DFT results

Compound  Symmetry  Functional  DOS effective mass of electrons m_de [m0]  DOS effective mass m_d* for holes [m0]  ⟨m_h*⟩ [m0]  Minimum energy separation to the next conduction band for states near the CBM [eV]  Effective electron mass m_n* in the direction of lowest mass [m0]  Effective electron mass m_n* in the direction of largest mass [m0]
Ti3SnO8  P2, monoclinic  a calculation of effective masses (r2SCAN on HSE06's structure, without spin-orbit coupling)  1.94  3.48  3.48  0.32  0.98  3.86